| Crystal | Case | Theory | Remark | Result |
|---|---|---|---|---|
| clean Si(001)-(2×1) apart from the reaction site | reaction SiH2* → SiH* + H* (decomposition of an adsorbed fragment; the group's H moves to a surface Si atom that is two bonds from its site) bridging the two atoms of one dimer (Si and Ge), surface cell area 2.36 nm² | r2SCAN+rVV10 | this method missed its lab check on barriers; the path was followed in a higher electronic state | ΔE‡ 1.06 eV; reverse activation energy 1.04 eV |
| amorphous HfO2 surface with an OH density of 6.7 nm⁻² | reaction O-H* + Hf(NEtMe)4 → O-Hf(NEtMe)3* + HNEtMe (Hf(NEtMe)4 = tetrakis(ethylmethylamido)hafnium) at a full inhibitor layer of (dimethylamino)trimethylsilane (bound by SiMe3(NMe2) + H* → SiC3H9* + C2H7N; 2.5 per nm²), less one molecule per cell,, 1.19 nm² surface unit cell | HSE06-D3(BJ)//r2SCAN+rVV10 | not checked against measurements; crowded by its periodic images; one patch of a glass that a learned potential made; the top may be a constrained point on the way into the layer | energy barrier with respect to the adsorbed state 0.67 eV |
| clean Si(111)-2×2 adatom surface | reaction PH3(g) → PH2* + H* (dissociative adsorption; PH2 goes to the Si rest atom and H to the Si adatom) at an adatom and the nearest rest atom (bare Si and bare Si), surface cell area 1.54 nm² | r2SCAN+rVV10 | this method missed its lab check on barriers; the path was followed in a higher electronic state; the surface has already gained unpaired spins | activation energy with respect to the adsorbed reactant 0.22 eV |
| α-cristobalite SiO2(101) slab with 4.9 single Si–OH groups per square nanometer of surface | reaction O-WF5* + H → O-WF4* + HF (ligand's removal by a hydrogen atom; following O-H* + WF6 → O-WF5* + HF; the grafted W is bonded to one O of the surface), 1.63 nm² surface cell | r2SCAN+rVV10 | not checked against measurements | ΔE‡ relative to the adsorbed reactants 0.35 eV; barrier height measured from the separated reactants 0.32 eV; reverse activation energy relative to the adsorbed products 1.39 eV |
| Ir(111), with a quarter layer of O in fcc hollows (2×2) | etch step HF(g) → F (on 1 Ir) + H (on 1 O) (HF splitting its H-F bond, starting over Ir and O), surface unit cell of 1.02 nm² | r2SCAN+rVV10 | not checked against measurements | reaction barrier with respect to the adsorbed reactant 0.21 eV; E_TS − E_separated reactants -0.17 eV; reverse activation energy 0.34 eV; E_a,overall (largest rise from any state to a later one) 0.21 eV |
| Si3N4 (amorphous) | reaction Si-N + H2S → Si-SH + H-N of one molecule with one Si-N bond, attack at the Si of one SiN4 unit, 1.74 Å bond taken as typical, leaving N shared by 3 Si at 109° and 130° to this bond | rev-vdW-DF2 on r2SCAN+rVV10 geometries | barely checked against measurements; a learned potential made the glass; other bonds change too; probably about 0.2 eV too low, to judge by coupled cluster on molecules; includes the molecule's move from another atom, where it may react more easily; the attacked bond doesn't fully break | activation energy relative to the molecule's lowest-energy state next to the bond 0.87 eV |
| H-precovered Si0.75Ge0.25(001)-(2×1), reaction site excepted, under −1.0% epitaxial strain to match Si | reaction Cl* + H* → HCl(g) (recombinative desorption) at the two atoms of one dimer (Ge-Cl and Ge-H), surface cell area 2.36 nm² | HSE06-D3(BJ)//r2SCAN+rVV10 | r2SCAN+rVV10 missed its lab check on barriers; one random arrangement of the alloy | ΔE‡ 1.84 eV; reverse activation energy from the adsorbed products 0.03 eV; energetic span of the reaction path, desorption included (largest rise from any state to a later one) 2.15 eV |
| clean (110) surface of Mo | reaction F* + SiF3* → SiF4 (ligand's removal by a reducing agent's fragment; following SiF4 → SiF3* + F*; the grafted Si is bonded to three Mo of the surface), surface cell area 1.12 nm² | RPBE//r2SCAN+rVV10 | not checked against measurements; a higher saddle may lie on the way | ΔE‡ 0.73 eV; reverse activation energy from the adsorbed products 0.13 eV; energetic span of the reaction path, desorption included (largest rise from any state to a later one) 0.73 eV |
| monoclinic ZrO2(-111), hydroxylated (4.5 bridging OH per nm²) | reaction C3H9Si* + H2 → C3H10Si + H* at a full inhibitor layer of (dimethylamino)trimethylsilane (bound by SiMe3(NMe2) + H* → SiC3H9* + C2H7N; 3.0 per nm²), 1.33 nm² surface unit cell | rev-vdW-DF2//r2SCAN+rVV10 | r2SCAN+rVV10 missed its lab check on layers' densities and losses | energy barrier with respect to the adsorbed state 2.10 eV; energy of the transition state with respect to the separated reactants 2.06 eV; ΔE, separated reactants → adsorbed products 0.84 eV; reaction energy between isolated reactants and isolated products 1.41 eV; desorption energy of the gaseous by-product 0.57 eV |
| hydrogenated amorphous silicon carbonitride (SiCN:H) with 21% H (modelled as Si46N32C26H28) | reaction Si-C + H2O → Si-OH + H-C of one molecule with one Si-C bond, at the bond with the lowest transition state found | r2SCAN+rVV10 | barely checked against measurements; the glass is a bond-switching model; this glass's gap and easiest reactions may be those of defects; probably about 0.2 eV too low, to judge by coupled cluster on molecules | activation energy relative to the molecule's lowest-energy state next to the bond 0.69 eV |
| otherwise H-covered 4H-SiC(0001) | reaction SiH2(g) + CH3* → CH2(SiH3)* (insertion in a surface bond) at a surface Si atom, a neighbouring Si bears H, 0.98 nm² cell | ωB97M-V//r2SCAN+rVV10 | not checked against measurements | activation energy with respect to the adsorbed reactant 1.07 eV; reverse activation energy 3.13 eV |
| AlN(0001), with NH2 on three in four of the top Al atoms and NH3 on the rest | reaction N-H* + MoO2Br2 → N-MoO2Br* + HBr, 1.00 nm² cell | r2SCAN+rVV10 | this method missed its lab check on barriers; includes a surface proton's move; the polar slab has an unscreened field | energy barrier with respect to the adsorbed state 0.57 eV |
| disordered RuO2 layer on Ru(0001), with 3.8 OH per nm² (a model of ruthenium's native oxide) | reaction TiCl4 → TiCl3* + Cl*, 1.57 nm² cell | optB88-vdW//r2SCAN+rVV10 | r2SCAN+rVV10 missed its lab check on barriers; a lower path may exist; a structure isn't fully relaxed; its electronic state is in doubt; one patch of a glass that a learned potential made; the reference surface relaxed to a lower form | energy barrier with respect to the adsorbed state 0.88 eV; energy of the transition state with respect to the separated reactants -1.28 eV |
| (0001) face of ruthenium with 0.25 monolayer of atomic oxygen in a (2×2) superstructure on threefold hcp sites | reaction SiMe3(NMe2) → SiMe3* + NMe2* (dissociative adsorption), surface cell area 1.01 nm² | RPBE//r2SCAN+rVV10 | r2SCAN+rVV10 missed its lab check on barriers; a higher saddle may lie on the way | activation energy with respect to the adsorbed reactant 1.67 eV; E_TS − E(separated reactants) 1.86 eV; reverse activation energy 1.24 eV; E_a,overall (largest energy increase from any state to a later one) 1.86 eV |
| clean Si(001)-(2×1) with a single subsurface P dopant atom just under the site | reaction Si2H6(g) → Si2H5* + H* (dissociative adsorption) at the two atoms of one dimer (bare Si and bare Si), surface cell area 2.36 nm² | RPBE//r2SCAN+rVV10 | r2SCAN+rVV10 missed its lab check on barriers | activation energy with respect to the adsorbed reactant 0.32 eV; E_TS − E(separated reactants) 0.44 eV; reverse activation energy 2.15 eV; E_a,overall (largest energy increase from any state to a later one) 0.44 eV |
| HfF4(100) carrying one additional HfF4 formula unit | ligand transfer F* + AlCl(CH3)2 → Cl* + AlF(CH3)2, which hands Cl to the added Hf atom (originally bonded to 6 F), surface unit cell of 1.52 nm² | RPBE//r2SCAN+rVV10 | r2SCAN+rVV10 missed its lab check on barriers; a barrierless path may exist; a higher saddle may lie on the way; a lower path may exist | reaction barrier with respect to the adsorbed reactant 0.49 eV; E_TS − E_separated reactants -0.25 eV; reverse activation energy from the adsorbed products 0.49 eV; effective barrier including desorption, defined as the largest rise from any state to a later state 0.89 eV |
| chlorine-covered germanium (001) 2×1 surface | reaction H2(g) + Cl* → H* + HCl(g) (exchange with a surface group; the two bonds swap partners) at a surface Ge atom, surface cell area 2.56 nm² | ωB97M-V//r2SCAN+rVV10 with a CCSD(T) cluster correction | not checked against measurements | activation energy with respect to the adsorbed reactant 1.87 eV; E_TS − E(separated reactants) 1.83 eV; reverse activation energy from the adsorbed products 1.54 eV |
| bare Cu(111) | reaction [C6H5N]H* + RuO4 → [C6H5N]ORuO2(OH)* at a full inhibitor layer of aniline (bound by aniline → C6H6N* + ½ H2; 5.4 per nm²), less one molecule per cell,, 1.48 nm² cell | r2SCAN+rVV10 | not checked against measurements; the adsorbed precursor is ionized, so this holds only at about one per cell | energy barrier with respect to the adsorbed state 0.97 eV |
| clean TiN(100) | reaction Ru(dmbd)(CO)3 → Ru(dmbd)(CO)2* + CO* (Ru(dmbd)(CO)3 = tricarbonyl(2,3-dimethylbutadiene)ruthenium), 1.16 nm² surface unit cell | RPBE//r2SCAN+rVV10 | r2SCAN+rVV10 missed its lab check on barriers | energy barrier with respect to the adsorbed state 0.59 eV; energy of the transition state with respect to the separated reactants 1.25 eV |
| (10-14)-oriented CoCl2 surface | ligand transfer Cl* + Zn(C2H5)2 → C2H5* + ZnCl(C2H5), which hands C2H5 to a top Co atom (originally bonded to 5 Cl), surface unit cell of 1.49 nm² | RPBE//r2SCAN+rVV10 | r2SCAN+rVV10 missed its lab check on barriers; a lower path may exist; a spin crossing wasn't calculated | reaction barrier with respect to the adsorbed reactant 0.62 eV; E_TS − E_separated reactants 0.98 eV |
| amorphous TiO2 surface with an OH density of 4.1 nm⁻² | reaction BuPO3H2 → O2P(OH)Bu* + H* (by O-H scission; BuPO3H2 = butylphosphonic acid), 1.46 nm² surface unit cell | rev-vdW-DF2//r2SCAN+rVV10 | r2SCAN+rVV10 missed its lab check on barriers; one patch of a glass that a learned potential made | energy barrier with respect to the adsorbed state 0.36 eV; energy of the transition state with respect to the separated reactants -1.60 eV |
| (2×4) mixed-dimer phase of the bare InP(001) surface | reaction SiH4(g) → SiH3* + H* (dissociative adsorption; SiH3 goes to the P atom and H to the In atom) at the two atoms of one dimer (bare In and bare P), surface cell area 2.77 nm² | HSE06-D3(BJ)//r2SCAN+rVV10 | r2SCAN+rVV10 missed its lab check on barriers | activation energy with respect to the adsorbed reactant 0.72 eV; E_TS − E(separated reactants) 0.46 eV; reverse activation energy 1.32 eV; E_a,overall (largest energy increase from any state to a later one) 0.72 eV |
| a-Si:H with 10 at.% H (H12Si108 model) | reaction Si-Si + H2 → Si-H + H-Si of one molecule with one Si-Si bond, single site chosen for low TS energy: bond length 2.37 Å, attacked Si bound to 4 Si, leaving Si bound to 4 Si at 84°, 121° and 131° to the reacting bond | PBE0-D3(BJ) on r2SCAN+rVV10 geometries | barely checked against measurements; a learned potential made the glass; other bonds change too; probably about 0.2 eV too low, to judge by coupled cluster on molecules; the highest of 2 saddles; a higher saddle may lie on the way | activation energy relative to the molecule's lowest-energy state next to the bond 0.99 eV |
| amorphous MoO3 with 4.1 OH/nm² (model of the native oxide on Mo) | reaction O-H* + Ru(EtCp)(NC4H4) → O-Ru(NC4H4)* + EtCpH (Ru(EtCp)(NC4H4) = (ethylcyclopentadienyl)(pyrrolyl)ruthenium), 1.46 nm² surface unit cell | rev-vdW-DF2//r2SCAN+rVV10 | r2SCAN+rVV10 missed its lab check on barriers; one patch of a glass that a learned potential made | energy barrier with respect to the adsorbed state 1.48 eV; energy of the transition state with respect to the separated reactants 0.17 eV |